Calculated properties

According to ωB97X-D3(BJ), gaseous Zr(GeH3)(NMe2)3⁻ (doublet, anion of: tris(dimethylamido)(germyl)zirconium) has a r(Zr-Ge) of 2.770 Å, a shortest center-to-ligand Zr-N distance of 2.089 Å, a longest centre–ligand distance r_max(Zr–N) of 2.107 Å, a Ge-Zr-N bond angle (min.) of 99 deg, a widest Ge–Zr–N angle of 114 deg and a minimum bond angle θ(N–Zr–N) of 106 deg.